{"formula": "NaRbCsAs", "sg": "#186", "xc": "HSE06", "ΔH_mix relative to Rb₂NaAs (P63/mmc) and Cs₂NaAs (P63/mmc) [meV per atom]": 6.234}